Calculated properties

PBE+D3(BJ) run on TiMoSe4 (P-6m2), I substituting for Se (next to 3 Mo), 1 in 16 finished: a-axis lattice constant = 3.365 Å, c = 12.55 Å, average distance from the dopant site to its 3 nearest neighbors = 2.733 Å, ΔV_atom/V_atom = 1.108 %
PBEsol run on Mg3Au (P63/mmc) finished: a-axis lattice constant = 4.646 Å, c = 8.495 Å, density ρ = 5.644 g/cm^3, mean distance to the closest neighbouring atom = 2.729 Å, minimum distance between any two atoms = 2.682 Å [observed: a = 4.63, c = 8.44 Å (DO_18)]